Simulation summary

Crystal & Space group & System & Theory & Remark & Principal ³³S hyperfine value (smallest in size) [MHz] & Principal ³³S hyperfine value (middle in size) [MHz] & Principal ³³S hyperfine value (largest in size) [MHz] \\
\hline
monoclinic HfO$_2$ & P2$_1$/c & S atom occupying an O lattice site next to an interstitial Cu atom, charge +2, spin 1/2, on the O site with 3 Hf at a mean 2.08 Å, about C1 symmetry, nucleus: S with 1 Cu at 2.25 Å and 3 Hf at 2.40 to 2.49 Å, part of the defect, 2.25 Å from the atom with the most spin & hybrid DFT (HSE06) & the isotropic part lacks core polarization & -8.87 & -9.13 & 38.2 \\